Simulation summary

rhombohedral SrLi4As2 [R-3m, rhombohedral]
functional: HSE06
electron effective mass m*: 0.38 m₀

tetragonal Bi4SnSc5 [I4/m, tetragonal], arsenic on the bismuth site (As_Bi), 1 in 12
functional: LDA
remark: doubtful: it includes the strain energy of another functional's geometry
energy of substitution: -1.1 eV

CaYRh4Sn2 [P-6m2], (11-20) surface, 6.7 Å film
functional: PET-OMat-S (machine-learned potential)
surface energy γ: 1.1 J/m^2

orthorhombic KCsAs3 [Fmmm, orthorhombic]
functional: HSE06
reciprocal of the direction-averaged inverse hole effective mass: 0.501 m₀